{"compound": "Sr₂Ge₂As₃Cl₃", "space_group": "No. 8", "system": "on the lattice of Sr2Sn2As3Cl3", "method": "DFT-HSE06", "computed bandgap [eV]": 0.43}
{"compound": "AlB₃Sb₄", "space_group": "No. 187", "method": "MACE-MPA-0+D3(BJ) (machine-learned potential)", "remark": "doubtful: it relaxed to a cell whose proportions differ from the given one's by over 8%", "average volume per atom [Å3/atom]": 20.9}
{"compound": "Na₃Ag₂Cl₅", "space_group": "No. 12", "system": "-0.75% uniaxial strain along [001]", "method": "AM05", "average volume per atom [Å3/atom]": 21.7}
{"compound": "ordered MoS₁.₅Se₀.₅", "space_group": "No. 156", "system": "+2.4% shear strain between [11-20] and [0001]", "method": "PBE+D3(BJ)", "remark": "doubtful", "effective mass of electrons [m_0]": 0.57}